Calculated properties

When Cs [Im-3m] ((111) in-plane biaxial strain of +3%) is calculated with r2SCAN, the density of states within about 0.2 eV of the Fermi level is 1.165 states/eV per atom and the mean Fermi velocity is 5.962 10⁵ m/s.
We ran r2SCAN on IrPt2NiSi4 [Pm] ((100) in-plane biaxial strain of -1.5%) and found that its density of states within about 0.2 eV of the Fermi level is 0.222 states/eV per atom.
When WSiC2 [P6_3mc] is calculated with optB88-vdW, the density of states within about 0.2 eV of the Fermi level is 0.351 states/eV per atom.
When Ba2Ag2CSe [P-6m2] (at 1 GPa) is calculated with PBE (remark: doubtful), the density of states within about 0.2 eV of the Fermi level is 0.100 states/eV per atom.
We ran PBE on NbWO4 [Cmmm] (-1.6% axial strain in the [100] direction) (remark: doubtful: the average over energy may be far from the value at the Fermi level itself, and can even change the other way) and found that its density of states within about 0.2 eV of the Fermi level is 0.495 states/eV per atom.
We ran WC on NaCuGaS3 [Imm2] and found that its density of states within about 0.2 eV of the Fermi level is 0.439 states/eV per atom.
We ran GFN1-xTB (tight binding) on CSi7 [Amm2] and found that its density of states within about 0.2 eV of the Fermi level is 0.145 states/eV per atom.
When CoAg2Cu [Pmm2] (at a pressure of 6 GPa) is calculated with PBE, the density of states within about 0.2 eV of the Fermi level is 0.897 states/eV per atom, the spin polarisation near the Fermi level is -65.89 % and the largest spin moment on one atom is 1.580 μB.
We ran WC on a two-dimensional crystal of TaSe2 (uniaxially strained by +1.5% along a shortest lattice vector) and found that its density of states within about 0.2 eV of the Fermi level is 0.788 states/eV per atom.
We ran r2SCAN+rVV10 on HfPb [Pm-3m] and found that its density of states within about 0.2 eV of the Fermi level is 1.081 states/eV per atom.
We ran PBE on a two-dimensional crystal of CuCl2 (remark: doubtful) and found that its density of states within about 0.2 eV of the Fermi level is 1.022 states/eV per atom.
We ran PBE on PtPdNi2Si4 [Pm] (+0.75% axial strain in the [010] direction) and found that its density of states within about 0.2 eV of the Fermi level is 0.268 states/eV per atom, its energy relative to the unstrained cell is 0.284 meV/atom and its uniaxial stress, positive in tension is 0.816 GPa.
We ran PBE on AuAg2Sn3 [Fmm2] (-1% axial strain in the [100] direction) and found that its density of states within about 0.2 eV of the Fermi level is 0.345 states/eV per atom.
When YbCrMnBi2 [P3m1] ((0001) in-plane biaxial strain of +3%) is calculated with SCAN (remark: 4f moments left out), the density of states within about 0.2 eV of the Fermi level is 0.461 states/eV per atom, the spin polarisation near the Fermi level is -50.23 % and the largest spin moment on one atom is 4.259 μB.
When ReSSe [P6_3mc] is calculated with optB88-vdW, the density of states within about 0.2 eV of the Fermi level is 1.048 states/eV per atom, the shear modulus (Hill average) is 17.57 GPa, the Young's modulus (Hill average) is 46.09 GPa, the elastic constant C11 is 63.02 GPa, the elastic constant C12 is 21.08 GPa and the elastic constant C13 is 34.39 GPa.
When TaN [P6_3mc] is calculated with LAK, the density of states within about 0.2 eV of the Fermi level is 0.175 states/eV per atom.
When a two-dimensional crystal of AuSb is calculated with PBE, the density of states within about 0.2 eV of the Fermi level is 0.751 states/eV per atom.
When AsTe [Fm-3m] is calculated with LDA (remark: doubtful), the density of states within about 0.2 eV of the Fermi level is 0.528 states/eV per atom and the mean Fermi velocity is 14.91 10⁵ m/s.
When CrP [P63/mmc] is calculated with PBEsol, the density of states within about 0.2 eV of the Fermi level is 0.606 states/eV per atom.
When cubic Laves phase HfV2 ((001) in-plane biaxial strain of +2%) is calculated with LDA, the density of states within about 0.2 eV of the Fermi level is 2.020 states/eV per atom.
We ran PBE on NiAg3 [Pm-3m] (remark: doubtful) and found that its density of states within about 0.2 eV of the Fermi level is 0.507 states/eV per atom.
When TiNiSi2 [P4/mmm] (-3% biaxial strain in the (001) plane) is calculated with PBEsol, the density of states within about 0.2 eV of the Fermi level is 0.514 states/eV per atom, the energy relative to the unstrained cell is 23.61 meV/atom and the mean in-plane stress, positive in tension is -10.40 GPa.
When Ti2CuAl [P4/mmm] (keeping the Pt2CuAl lattice) is calculated with r2SCAN, the density of states within about 0.2 eV of the Fermi level is 1.014 states/eV per atom and the mean Fermi velocity is 2.480 10⁵ m/s.
We ran PBEsol on rock-salt ScS [Fm-3m] and found that its density of states within about 0.2 eV of the Fermi level is 0.538 states/eV per atom and its mean Fermi velocity is 7.204 10⁵ m/s.
When Hf4ZrN5 [Immm] (+1.5% biaxial strain in the (001) plane, other dimensions held) is calculated with r2SCAN, the density of states within about 0.2 eV of the Fermi level is 0.289 states/eV per atom, the energy relative to the unstrained cell is 10.01 meV/atom and the mean in-plane stress, positive in tension is 9.309 GPa.
When Ni2Cu3 [C2/m] ((100) in-plane biaxial strain of +0.75%) is calculated with LDA (VWN) (remark: doubtful), the density of states within about 0.2 eV of the Fermi level is 0.727 states/eV per atom.
When MgCu6Zn [P4/mmm] (-1.6% biaxial strain in the (110) plane) is calculated with r2SCAN, the density of states within about 0.2 eV of the Fermi level is 0.278 states/eV per atom, the energy relative to the unstrained cell is 5.158 meV/atom and the mean in-plane stress, positive in tension is -3.903 GPa.
When ZrTiWC [P-6m2] is calculated with PBE, the density of states within about 0.2 eV of the Fermi level is 0.835 states/eV per atom.
When RuNi3Si4 [Pm] ((001) in-plane biaxial strain of -0.5%) is calculated with LDA, the density of states within about 0.2 eV of the Fermi level is 0.228 states/eV per atom.
When Ag2NiSn [Pmmn] is calculated with PBE, the density of states within about 0.2 eV of the Fermi level is 0.424 states/eV per atom.
When TiPtS2Se2 [P-3m1] is calculated with GFN1-xTB (tight binding) (remark: doubtful: it relaxed to a cell whose proportions differ from the given one's by over 8%), the density of states within about 0.2 eV of the Fermi level is 0.859 states/eV per atom.
When PbZnSeTe [Fmmm] is calculated with PBEsol, the density of states within about 0.2 eV of the Fermi level is 0.334 states/eV per atom.